Computed values

Formula  Space group  Case  Theory  Result
InTaO$_{4}$ (indium tantalate)  P1  -  hybrid DFT (HSE06)  theoretical direct band gap 4.607 eV
TiHfP  P-62m  +0.5% uniaxial deformation along [11-20]  rMS-RPBEl  spectral reflectance at 589 nm 62.31 %; refractive index at 589 nm 2.919; absorption index k at 589 nm 3.952; refractive index at 193 nm 2.205; absorption index k at 193 nm 2.284